First-principles data

With vdW-DF, we obtain for cubic Laves phase lanthanum dialuminide a heat of formation of -0.51 eV atom⁻¹. In the lab, it shows a formation enthalpy of -36 kcal/mol (298 K).
Calculations on Ag2CrSe2F (space group Pmmn) (spins ferromagnetic) with DFT-r2SCAN yield a volume of 18.3 A^3/atom.